LC-ωPBE-D3(BJ)/SMD//B3LYP-D4 run on Si-N hydrolysis reaction, assisted by H₂PO₄⁻, in aqueous etching of silicon nitride (modeled as a Si(NHSiH₃)₂F-NHSiH₃ cluster), 3 additional explicit H₂O, etchant at 1 mol L⁻¹, associative reaction path (remark: this method missed its lab check; the change with temperature is unreliable; ωB97M-V's Si-N barriers are far below those from measured etch rates) finished: log₁₀(k_TST/s⁻¹) per bond (80 °C, [etchant] = 1 M) = 5.0, log₁₀(k_TST/s⁻¹) per bond (160 °C, [etchant] = 1 M) = 4.5
r2SCAN+rVV10//rev-vdW-DF2 run on surface reaction CH₃CHCH₂_ads → CH₂CHCH₂_ads + H_ads on single-crystal Ni(111) (remark: not checked against measurements) finished: ΔE_rxn (species adsorbed separately) = -0.30 eV
DFT-r2SCAN run on amorphous InGaZnO4 of low density (5.53 g/cm³), O atom (bonded to 4 In; to 3 In and 1 Zn without the defect; 2.81 Å from the defect) at interstitial H (charge -1; as a hydroxyl; nearest metals Zn at 2.3 Å, In at 2.6 Å, Zn at 2.9 Å, In at 2.9 Å and Ga at 2.9 Å) (remark: not checked against measurements; a learned potential made the glass; metals trap two of the electrons, and in HSE06 such forms are almost never as stable as charge +1; without the cell's charged background, about 0.2 eV higher per unit of positive charge; with the core hole its sign may differ) finished: initial-state O 1s core-level shift (CLS) from the mean O binding energy in the defect-free film = -0.46 eV, initial-state ΔBE(O 1s) vs. the same atom without the defect = -0.21 eV
r2SCAN-D4//ωB97X-D3(BJ) run on gaseous LuI, name: lutetium monoiodide (remark: not checked against measurements; includes a large, rough spin-orbit shift; probably a little low, as the bonds to iodine come out too short) finished: vertical electron affinity = 0.62 eV
rev-vdW-DF2 run on gaseous Ti(C8H11)Br3 (C8H11 has SMILES Cc1cc[c-](C)c1C), from the crystal with space group P-1, 2 formula units per primitive cell finished: dipole moment = 5.11 D, harmonic wavenumber of the lowest-frequency vibrational mode = 17 1/cm, ⟨Ti–Br⟩ = 2.390 Å, ⟨Ti–C⟩ = 2.368 Å
r2SCAN+rVV10 run on Si(111) with a full layer of H, one on each top Si atom, etch step (*Si)SiCl3 → *SiCl + SiCl2(g) (SiCl2 leaving; once the site has reacted with 2 HCl), 1.15 nm² surface cell finished: ZPE correction to the activation energy = -0.04 eV, zero-point contribution to ΔE_rxn to the separated products = -0.06 eV
harmonic transition-state theory on r2SCAN+rVV10//rev-vdW-DF2 run on WOF₂(a) → WF₂(a) + O(a) on the Si-terminated (112) face of the tetragonal polymorph of WSi₂ (remark: the same calculation in rev-vdW-DF2 missed its lab check on barriers) finished: log10 of the forward rate constant in s⁻¹ at 200 °C = 1.6, log10 of the forward rate constant in s⁻¹ at 300 °C = 3.6, log10 of the forward rate constant in s⁻¹ at 400 °C = 5.0, base-10 logarithm of the reactive sticking coefficient at 300 °C = 0.0
harmonic transition-state theory on rev-vdW-DF2 run on reaction SiN(C(CH3)(NCH3))(CH3)* → Me-amd* + Si* on Sc/Si-terminated ScSi(010) (axes c < a < b), Me-amd: N,N'-dimethylacetamidinate (remark: this method missed its lab check on barriers; the program warned about an electronic state) finished: log10 of the forward rate constant in s⁻¹ at 200 °C = 12.0, log10 of the forward rate constant in s⁻¹ at 300 °C = 12.1, log10 of the forward rate constant in s⁻¹ at 400 °C = 12.2, log10 of the backward rate constant in site⁻¹ s⁻¹ at 300 °C and unit coverages = 2.0